First-principles data

At the GGA-PBEsol level, the band of the Si-N stretch of N bonded to three Al and Si (mixed with the skeletal bend at Al bonded to four N; one mode per cell) at the reacting site after the step SiMe3(NMe2) → SiMe3* + NMe2* on bare AlN(10-10) (0.9 nm² cell) (remark: not checked against measurements; the product may have lower forms; rough, from few k-points) shows an infrared intensity (per cell, summed over both in-plane directions) of 2.9 km/mol.
According to r²SCAN+rVV10, a C atom (in C3H9Si; bonded to 3 H and Si; one of 2 alike) of reacted SiHMe3 (split into C3H9Si (on Si and Ti) and H (on Si and Ti)) on clean C54-TiSi2(001) (areal coverage of 0.64 per square nanometer) (remark: the thin slab distorts; the surface is metastable, as it has a lower form; other products may be lower) has a bond length C-H of 1.09 Å, a bond length C-Si of 1.88 Å and a height above the adsorbate-free surface's top heavy atom of 3.3 Å.